{"compound": "BaTiS3", "space_group": "C2/m", "method": "DFT (r2SCAN)", "mean bond length between the Ti site and its 6 nearest neighbours [Å]": 2.428}
{"compound": "monoclinic WTi₂C₃", "space_group": "Cm, monoclinic", "method": "DFT (r2SCAN)", "mean bond length between the Ti site and its 6 nearest neighbours [Å]": 2.228}
{"compound": "monoclinic Ti₂Pt₂S₆TeSe", "space_group": "Cm, monoclinic", "method": "r2SCAN+D3(BJ)", "mean bond length between the Ti site and its 6 nearest neighbours [Å]": 2.478}
{"compound": "monoclinic TiO₂", "space_group": "C2/m, monoclinic", "method": "DFT (r2SCAN)", "mean bond length between the Ti site and its 6 nearest neighbours [Å]": 1.956}